Simulation summary

An O atom (bonded to 1 Ga at 1.83 Å, 1 Al at 1.86 Å and 1 Zn at 1.98 Å; 3.0 Å from the defect's centre; 0.8 Å into the amorphous InGaZnO4 from the interface) at a Ga vacancy with added 2 H (charge -1; 2.3 Å into the amorphous InGaZnO4 from the interface) in a stack of amorphous InGaZnO4 capped with amorphous Al2O3 was studied in HSE06 ΔSCF (remark: atoms' shifts narrowly missed their lab check; one small model of the interface; includes a wider rearrangement of the stack; an unsure alignment; the passivant doesn't stay bonded at the defect), where its O 1s core-level shift relative to the same atom in the defect-free structure equals 0.13 eV. An O atom (of a hydroxyl; neighbours Ga at 1.99 Å (which has 5 O), Ga at 2.18 Å (6 O), In at 2.25 Å (6 O); H at 0.967 Å; 0.97 Å from the defect) at interstitial H (charge -1; as a hydroxyl; nearest metals Ga at 2.4 Å, Ga at 2.7 Å, In at 2.7 Å, Ga at 2.8 Å and In at 3.2 Å) in amorphous oxide of In and Ga in the atomic ratio 1:5 was studied in LAK ΔSCF on r²SCAN geometries (remark: a learned potential made the glass; it may ionize in a larger cell; metals trap two of the electrons, and in HSE06 such forms are almost never as stable as charge +1; without the cell's charged background, about 0.2 eV higher per unit of positive charge), where its ΔEB(O 1s) with respect to the pristine-film O average equals 1.68 eV. Within PBEsol ΔSCF on r²SCAN geometries, the Li_Mg–Sc_Mg complex in magnesium oxide (space group Fm-3m, no. 225) (charge 0, atom: O with 1 Sc at 2.06 Å, 4 Mg at 2.07 to 2.12 Å and 1 Li at 2.24 Å, 2.1 Å from the defect) (remark: such values missed their lab check) is found to have a change in oxygen 1s binding energy from its perfect-crystal value of -0.02 eV. A hydroxyl's O at an O vacancy holding two H (charge +2) in Ga2O3 in the amorphous state was studied in HSE06 ΔSCF on r²SCAN geometries (remark: a learned potential made the glass; without the cell's charged background, about 0.2 eV higher per unit of positive charge), where its mean O 1s core-level binding-energy shift over 8 sites (relative to the O mean in the defect-free film) equals 1.42 eV, its O 1s chemical shift with respect to the average O 1s binding energy in the defect-free film, lowest of 8 sites equals 0.74 eV and its ΔBE(O 1s) relative to the O mean in the defect-free film (max of 8 sites) equals 2.11 eV. An O atom (in C2H5O2; bonded to H and C; donating an H bond to O) of reacted acetic acid (turned into C2H5O2 (with H from the slab, on Si)) on α-cristobalite SiO2(101) with surface Si-H at 4.9 per square nanometre (adsorbate coverage of 0.61 per nm²) was studied in r²SCAN ΔSCF on r²SCAN+rVV10 geometries (remark: not checked against measurements; other products may be lower), where its O 1s CLS vs. gaseous AcOH (O site bonded to H and C) equals -1.75 eV, its initial-state contribution to the O 1s core-level shift relative to O bonded to H and C in gaseous AcOH equals -0.78 eV and its final-state contribution to the O 1s core-level shift vs. gas-phase AcOH O bonded to H and C equals -0.97 eV. Within HSE06 ΔSCF, an O atom (bonded to 2 Si at 1.64 to 1.66 Å and 1 Hf at 2.64 Å; 3.7 Å from the defect's centre; 1.1 Å into the amorphous SiO2 from the interface) at an O vacancy with added 2 H (charge 0; 0.3 Å into the amorphous SiO2 from the interface) in a stack of m-phase HfO2(001) on an amorphous SiO2 layer (remark: atoms' shifts narrowly missed their lab check; one small model of the interface; atoms move off their sites) is found to have an O 1s core-level shift relative to the same atom in the defect-free structure of 1.86 eV. An O atom (of a hydroxyl; neighbours Zn at 1.95 Å (which has 3 O), Zn at 2.00 Å (4 O), Zn at 2.22 Å (5 O); H at 0.976 Å; 0.98 Å from the defect) at interstitial H (charge -1; as a hydroxyl; nearest metals Zn at 2.4 Å, Ga at 2.4 Å, Zn at 2.5 Å, Zn at 2.6 Å and Ga at 2.6 Å) in amorphous indium gallium zinc oxide with an atomic ratio of In:Ga:Zn = 1:3:6 was studied in HSE06 ΔSCF on r²SCAN geometries (remark: a learned potential made the glass; metals trap two of the electrons, and in HSE06 such forms are almost never as stable as charge +1; includes a lasting rearrangement of the glass; without the cell's charged background, about 0.2 eV higher per unit of positive charge), where its ΔEB(O 1s) with respect to the pristine-film O average equals 0.56 eV. An O atom (in C4H11O3Si; bonded to C and Si, and to Hf of the surface; one of 2 alike) of the adsorbed product of the step O-Si(OEt)3* + H2O → O-Si(OH)(OEt)2* + EtOH (earlier: Si(OEt)4 binds at O-H and loses OEt as EtOH) on hydroxylated monoclinic HfO2(-111) surface (2.3 terminal OH/nm², 2.3 bridging OH/nm²) (adsorbate coverage of 0.76 per nm²) was studied in PBEsol ΔSCF on r²SCAN+rVV10 geometries (remark: not checked against measurements; the product may have lower forms), where its O 1s core-level shift relative to O bonded to C and Si in gas-phase TEOS equals -0.34 eV. Within r²SCAN ΔSCF on HSE06 geometries, an added O atom (bonded to 3 Hf at 2.03 to 2.28 Å; 5.7 Å into the amorphous HfO2 from the interface) at interstitial O (charge -2; 5.8 Å into the amorphous HfO2 from the interface) in a stack of amorphous InGaZnO4 capped with amorphous HfO2 (remark: atoms' shifts narrowly missed their lab check; one small model of the interface; includes a wider rearrangement of the stack; atoms move off their sites) is found to have a ΔBE(O 1s) vs. the interior mean of defect-free amorphous HfO2 of -0.47 eV. An added O atom (bonded to 2 Si at 1.64 Å with an angle of 122°; 3.6 Å into the amorphous Si4O5N2 from the interface) at an N dangling bond (backed by two Si) with O in place of the N (charge 0; 3.6 Å into the amorphous Si4O5N2 from the interface) in a stack of Si4O5N2 on (001) silicon was studied in r²SCAN ΔSCF on HSE06 geometries (remark: atoms' shifts narrowly missed their lab check; one small model of the interface), where its ΔBE(O 1s) vs. the interior mean of defect-free amorphous Si4O5N2 equals -0.32 eV. Within HSE06 ΔSCF on r²SCAN geometries, an O atom (of a hydroxyl; neighbours Zn at 1.97 Å (which has 5 O), Zn at 2.00 Å (4 O), Zn at 2.02 Å (4 O); H at 1.000 Å; 1.0 Å from the defect) at interstitial H (charge -1; as a hydroxyl; nearest metals Zn at 2.2 Å, Zn at 2.4 Å, Zn at 2.5 Å, Zn at 2.5 Å and Zn at 2.6 Å) in amorphous In-Zn oxide (In:Zn = 1:3) (remark: a learned potential made the glass; it may ionize in a larger cell; metals trap two of the electrons, and in HSE06 such forms are almost never as stable as charge +1; without the cell's charged background, about 0.2 eV higher per unit of positive charge) is found to have a ΔEB(O 1s) with respect to the pristine-film O average of 1.03 eV. Within PBEsol ΔSCF on HSE06 geometries, an O atom (bonded to 1 Ga at 1.94 Å, 2 In at 2.20 to 2.24 Å and 1 Hf at 2.37 Å; 4.3 Å from the defect's centre; 1.1 Å into the amorphous In3GaZn2O8 from the interface) at an O vacancy (charge +2; 0.5 Å into the amorphous In3GaZn2O8 from the interface) in a stack of amorphous In3GaZn2O8 capped with amorphous HfO2 (remark: atoms' shifts narrowly missed their lab check; one small model of the interface; includes a wider rearrangement of the stack) is found to have a ΔBE(O 1s) vs. the interior mean of defect-free amorphous In3GaZn2O8 of 0.60 eV, an oxygen 1s chemical shift excluding final-state screening, referred to the average photoemission line inside the amorphous In3GaZn2O8 film without the defect of 0.72 eV and a core-hole screening part of the oxygen 1s XPS peak shift from the mean position inside the defect-free amorphous In3GaZn2O8 layer of -0.12 eV. The O atom (of those within 4 Å) whose 1s level changes most at an O vacancy holding two H (charge 0) in amorphous indium gallium zinc oxide with an atomic ratio of In:Ga:Zn = 5:1:6 was studied in HSE06 ΔSCF on r²SCAN geometries (remark: not checked against measurements; a learned potential made the glass; some sites include a lasting rearrangement of the glass), where its mean O 1s core-level binding-energy shift over 6 sites (relative to the O mean in the defect-free film) equals -0.11 eV, its O 1s chemical shift with respect to the average O 1s binding energy in the defect-free film, lowest of 6 sites equals -0.48 eV, its ΔBE(O 1s) relative to the O mean in the defect-free film (max of 6 sites) equals 0.40 eV and its 1σ of the O 1s CLS (N = 6 sites) equals 0.32 eV. An O atom (neighbours In at 2.05 Å (which has 5 O), In at 2.08 Å (5 O), In at 2.13 Å (6 O); 2.53 Å from the defect) at an O vacancy with one H 2.7 Å away (charge -1; as H on metal; the missing O was bonded to 1 Ga and 2 Zn; the metals nearest to the vacant site are Ga at 1.4 Å, Zn at 1.8 Å, Ga at 2.9 Å, Zn at 3.4 Å and Ga at 3.7 Å) in amorphous InGaZnO4 of low density (5.53 g/cm³) was studied in r²SCAN ΔSCF (remark: not checked against measurements; a learned potential made the glass; metals trap two of the electrons, and in HSE06 such forms are almost never as stable as charge +1; without the cell's charged background, about 0.2 eV higher per unit of positive charge), where its ΔEB(O 1s) with respect to the pristine-film O average equals -0.49 eV. An O atom (of a hydroxyl; neighbours Ga at 1.93 Å (which has 5 O), Ga at 1.93 Å (4 O); H at 0.970 Å; 0.97 Å from the defect) at interstitial H (charge +1; as a hydroxyl; nearest metals Ga at 2.5 Å, Ga at 2.5 Å, Zn at 2.9 Å, In at 3.0 Å and In at 4.0 Å) in amorphous indium gallium zinc oxide with an atomic ratio of In:Ga:Zn = 1:2:1 was studied in LAK ΔSCF on r²SCAN geometries (remark: a learned potential made the glass; includes a lasting rearrangement of the glass; without the cell's charged background, about 0.2 eV higher per unit of positive charge), where its ΔEB(O 1s) with respect to the pristine-film O average equals 2.23 eV. An O atom (neighbours Ga at 1.85 Å (which has 4 O), Zn at 1.97 Å (4 O), Zn at 2.01 Å (4 O), Zn at 2.03 Å (3 O); 3.35 Å from the defect) at an O vacancy (charge 0; the missing O was bonded to 4 Zn; nearest metals Zn at 1.5 Å, Zn at 1.7 Å, Zn at 2.4 Å, Zn at 2.9 Å and Zn at 3.0 Å) in amorphous Ga-Zn oxide (Ga:Zn = 1:5) was studied in HSE06 ΔSCF on r²SCAN geometries (remark: not checked against measurements; a learned potential made the glass; includes a lasting rearrangement of the glass), where its ΔEB(O 1s) with respect to the pristine-film O average equals 0.18 eV.